Computed values

Compound & Symmetry & Case & Functional & Remark & net magnetization [μ_B/atom] \\
\hline
Fe4B3(001) surface & C2/c & t_film = 7.5 Å & r²SCAN & - & 1.24 \\
fcc cobalt(111) surface & - & t_film = 6.0 Å & PW91 & - & 1.71 \\
CaMnBi2 & P4/nmm & - & PBE & not the ground state & 0.95 \\
MgFeClI2Br & - & free-standing 2D crystal & PBE & - & 0.67 \\